Simulation summary

HSE06@PBE predicts that a (010)-oriented surface of orthorhombic O5Ta2 (Cmmm) (19.5 Å thick) has an ionization energy of 6.82 eV.
MACE-MPA-0 (machine-learned potential) predicts that trigonal C6Si2TiW3 (P31m) has an elastic Debye temperature θ_D of 302.4 K.
GGA-PBEsol gives a (110)-oriented surface of tetragonal GeO4Zn2 (I-42d) (10.1 Å thick) a CBM depth below vacuum of 6.10 eV.
PET-MAD-S 1.6 (machine-learned potential) predicts that a (001)-oriented surface of scheelite-type AsO4Y (8.4 Å thick) has a surface energy γ of 0.90 J/m2.
GGA-PBEsol predicts that a (111)-oriented surface of AuCu3-type In3Y (10.5 Å thick) has a work function of 4.05 eV.
GGA-PBE predicts that monoclinic GeN4SiZn2 (Pc) has a directionally averaged hole effective mass (harmonic mean) of 1.116 mₑ.
GGA-PBE predicts that the (100) surface of Hf2CN (C2/m) (4.9 Å film) has a work function of 3.52 eV.
r2SCAN meta-GGA gives a (010)-oriented surface of orthorhombic C3HfTa2 (Immm) (4.5 Å thick) a surface energy γ of 1.94 J/m2.
GGA-PBEsol predicts that Sb replacing Si (9-fold site) in trigonal Pt2Si (P31m) (site fraction 1/9) has a substitution energy of 2.16 eV.
GGA-PBE gives CsScBrCl2 (P4/mmm) a theoretical bandgap energy of 0.00 eV.
DFT-LDA predicts that the neutral Se vacancy (next to 2 Pb and 4 Sn) in tetragonal PbSe2Sn (P4/mmm) (32-atom supercell, elemental reference states) (remark: doubtful: it includes the strain energy of another functional's geometry) has an E_form of 2.42 eV.
DFT-LDA predicts that a thin film exposing the (101) face of CoSn2 (ca. 8 Å thick, outermost tin exchanged for silicon) has a work function of 4.77 eV.